Simulation summary

DFT-PBEsol run on cubic Co1 Ni1 (Fd-3m), (001) face, 5.2 Å film finished: magnetic moment = 1.3 μ_B/atom
GFN1-xTB (tight binding) run on Ge3Si4 (Cm), neutral Si vacancy (site 5 of 8), 42-atom cell finished: theoretical occupied-unoccupied gap = 0.000 eV
PBE+D3 run on monoclinic Al4 As1 In8 P10 Sb1 (Cm) finished: mean atomic volume = 25 Å³/atom
PET-OMat-S (machine-learned potential) run on tetragonal La1 O8 Ta1 Ti2 (I-4m2), Sb at the Ti position (site 1 of 2), 1 in 6 finished: ΔE_sub = 6.8 eV
DFT (r2SCAN) run on Na6AsPS8 (P-4), neutral Na vacancy (site 3 of 4), 32-atom cell finished: avg. 1NN radial relaxation around the defect (+ outward, − inward) = 0.083 Å, maximum atomic displacement in the host lattice = 0.316 Å
DFT-PBE run on rhombohedral ordered SnSe0.5S1.5 (R-3m) finished: mean atomic volume = 25 Å³/atom
DFT-PBE run on VCoSi (F-43m), neutral Si-on-V antisite, 24-atom cell, from the pure elements finished: formation energy E_f = 1.0 eV
hybrid DFT (HSE06) run on monoclinic Sb2 Se1 Te2 (Pm), (010) face, 14.7 Å film finished: VBM depth below vacuum = 5.2 eV
PW91 run on monoclinic Pb4 S2 Se1 Te1 (C2/m), (100) face, 7.0 Å film finished: VBM depth below vacuum = 5.1 eV
DFT (r2SCAN) run on YSc5N6 (C2/m) finished: formation enthalpy = -2.1 eV/atom
DFT-PBEsol run on tetragonal Hf1 O6 Sr2 Ti1 (I4/m) finished: mean atomic volume = 13 Å³/atom
PBE+D3 run on rock-salt potassium fluoride, neutral F vacancy, 32-atom cell finished: net spin magnetisation per cell = 1 Bohr magnetons, largest on-site spin moment = 0.129 Bohr magnetons
r2SCAN+D3(BJ) run on hexagonal C3 Ga3 Sc1 (P-6m2), (11-20) face, 6.9 Å film (remark: doubtful: it includes the strain energy of another functional's geometry) finished: surface energy γ = 0.3 J m-2
DFT (LDA) run on monoclinic Pt3 Si4 Zr1 (Pm), neutral Pt vacancy (site 1 of 3), 32-atom cell finished: near-Fermi-level density of states (DOS, window half-width ≈ 0.4 eV) = 0.393 states/eV per atom
r2SCAN+rVV10 run on LiCr3O8 (Pnnm) (remark: not the ground state) finished: largest on-site spin moment = 2.300 Bohr magnetons
PET-OMat-S+D3(BJ) (machine-learned potential) run on cubic ordered AlAs0.75P0.25 (P-43m) finished: formation enthalpy = -0.4 eV/atom